## C18H12Cl2N2O4 (No. 2)
r²SCAN+rVV10 results
closest H–N contact distance: 1.06 angstrom
closest C–H contact distance: 1.08 angstrom
closest C–O contact distance: 1.24 angstrom
dNN(C–C): 1.34 angstrom
closest C–N contact distance: 1.34 angstrom
closest C–Cl contact distance: 1.75 angstrom

## C11H9FN2O2 (P-1)
r²SCAN+rVV10 results
closest H–N contact distance: 1.04 angstrom
closest C–H contact distance: 1.08 angstrom
closest C–O contact distance: 1.23 angstrom
closest C–F contact distance: 1.34 angstrom
dNN(C–C): 1.35 angstrom
closest C–N contact distance: 1.37 angstrom

## MnCsAs (No. 129)
r²SCAN+rVV10 results
closest Mn–As contact distance: 2.60 angstrom
closest Cs–As contact distance: 3.54 angstrom

## Ag2Mg3Sc (No. 26)
r2SCAN results
closest Mg–Ag contact distance: 2.76 angstrom
closest Sc–Ag contact distance: 2.89 angstrom

## Mg3AuGa3Ge2 (P-62m)
r2SCAN results
closest Ga–Ge contact distance: 2.58 angstrom
closest Au–Ga contact distance: 2.68 angstrom
closest Mg–Au contact distance: 2.76 angstrom

## In2RhY (No. 63)
r2SCAN results
closest Rh–In contact distance: 2.75 angstrom
closest Y–Rh contact distance: 2.88 angstrom

## LuI3 (No. 148)
r²SCAN+rVV10 results
closest Lu–I contact distance: 2.97 angstrom

## AlNiCaSi2 (No. 119)
r2SCAN results
dNN(Si–Si): 2.39 angstrom
closest Al–Si contact distance: 2.43 angstrom
closest Ni–Si contact distance: 2.43 angstrom
closest Ca–Si contact distance: 3.06 angstrom

## ReBa2NaN4 (No. 11)
r2SCAN results
closest Re–N contact distance: 1.81 angstrom
closest Na–N contact distance: 2.34 angstrom
closest Ba–N contact distance: 2.73 angstrom

## beta-PbCsBr3
r²SCAN+rVV10 results
closest Pb–Br contact distance: 2.97 angstrom
closest Cs–Br contact distance: 3.67 angstrom

## RbH5 (C2/m)
r2SCAN results
dNN(H–H): 0.77 angstrom
closest Rb–H contact distance: 2.76 angstrom

## Fr2SiCl6 (No. 225)
r²SCAN+rVV10 results
closest Si–Cl contact distance: 2.23 angstrom
closest Fr–Cl contact distance: 3.65 angstrom

## LiRbSiF6 (No. 149)
r2SCAN results
closest Si–F contact distance: 1.70 angstrom
closest Li–F contact distance: 2.02 angstrom
closest Rb–F contact distance: 2.78 angstrom

## C10H12Cl6FeO8Ru2 (P21/c)
r²SCAN+U+rVV10 results
closest Ru–Cl contact distance: 2.43 angstrom

## AlRuMnV (No. 216)
r2SCAN results
closest Mn–Al contact distance: 2.56 angstrom
closest V–Mn contact distance: 2.56 angstrom
closest V–Ru contact distance: 2.56 angstrom

## Al3Na7O8 (No. 2)
r2SCAN results
closest Al–O contact distance: 1.74 angstrom
closest Na–O contact distance: 2.23 angstrom